Calculated properties

We ran DD-PBE0 on an O vacancy with one H inside, in amorphous SnZnO (cation ratio Sn:Zn = 1:1) (remark: a learned potential made the glass; not checked against measurements) and found that its standard deviation over sites of the reaction energy per H for filling the vacancy from H2 gas, charge state 0 empty and +1 filled, Fermi level at the CBM is 0.43 eV and its standard deviation over sites of the reaction energy per H for filling the vacancy from H2 gas, charge state +2 empty and +1 filled, Fermi level at the CBM is 0.35 eV.